DFT results

1. in-plane Ru diffusion at the Rh(111)/TiN(111) coincidence interface (N-terminated TiN), domain-matched at 16:13 surface unit cells, 13.9° twist, TiN carrying strains of -0.4% and -0.4%: DFT (PBEsol) (remark: the same calculation in r2SCAN missed its lab check; an idealized interface) relative stability of substitutional Ru (energy above the lowest-energy Ru state there) 0.00 eV, relative energy of the substitutional Ru–vacancy pair on Rh sites, referenced to the most stable Ru state there 0.68 eV